tetragonal Sc<sub>3</sub>PTe<sub>2</sub> (I4/mmm, no. 139), with the lattice vectors of In<sub>3</sub>PTe<sub>2</sub> / r2SCAN (remark: doubtful: it relaxed to a cell whose proportions differ from the given one's by over 8%) / N(E) within ~0.2 eV of E<sub>F</sub> 0.533 states/eV per atom
VS2 (R3m) / rVV10 / N(E) within ~0.2 eV of E<sub>F</sub> 0.496 states/eV per atom / average v<sub>F</sub> 1.576 10⁵ m/s / spin polarization near E<sub>F</sub> -62.76 % / maximum local spin moment 0.775 μB
LiScNiGe (F-43m), on the lattice of LiScNiSi / WC / magnetization M 0.00 μ_B/atom
Cd5MgSSe5 (R3) / WC / E<sub>form</sub> -0.66 eV atom⁻¹
monoclinic Cs<sub>2</sub>Cd<sub>2</sub>SSe<sub>2</sub> (C2/m, no. 12) / PET-OMAD-S (machine-learned potential) (remark: without LO-TO splitting) / highest phonon wavenumber at q = 0 (without LO–TO splitting) 335 1/cm
trigonal LuAl<sub>2</sub>Si<sub>2</sub> (lutetium aluminum silicide) (P-3m1, no. 164), -0.8% (0001) biaxial strain / PBEsol (remark: without LO-TO splitting) / highest phonon wavenumber at q = 0 (without LO–TO splitting) 392 1/cm
Mg4SSeTe2 (P3m1) / HSE12 / calculated E<sub>g</sub>^dir 2.873 eV / hole conductivity effective mass (directional harmonic mean) 0.520 m0
rhombohedral BaCu<sub>2</sub>Al intermetallic (R-3m, no. 166) / MS2 / volume 22.5 Å³/atom